| Compound | Symmetry | Functional | Remark | ΔE_f [eV atom⁻¹] | observed |
|---|---|---|---|---|---|
| CdI2-type FeBr2 | P-3m1 | SevenNet-0 (machine-learned potential) | doubtful: it includes the strain energy of another functional's geometry | -0.55 | formation enthalpy = -249.8 kJ/mol (298 K) |
| Fe6AgSn4 | R-3m | PET-OMat-S (machine-learned potential) | - | 0.15 | - |